DFT results

crystal; system; theory; remark; decades of uptake selectivity, CoSi2(111) over HfO2, at 150 °C; decades of uptake selectivity, CoSi2(111) over HfO2, at 250 °C; decades of uptake selectivity, CoSi2(111) over HfO2, at 350 °C
bare CoSi2(111), ending in a Si-Co-Si trilayer versus amorphous HfO2 with 6.7 OH per nm²; initial uptake of tetrakis(dimethylamido)hafnium with no inhibitor, precursor at 10 Pa; transition-state theory on optB88-vdW//r2SCAN+rVV10 (no better than guessing on published processes); "r2SCAN+rVV10 missed its lab check on sticking probabilities; first steps on ideal surfaces, not a film's selectivity; one patch of a glass that a learned potential made; this approach missed its lab check on selectivity; uptake on CoSi2(111) may be too high"; 0.0; 0.0; 0.0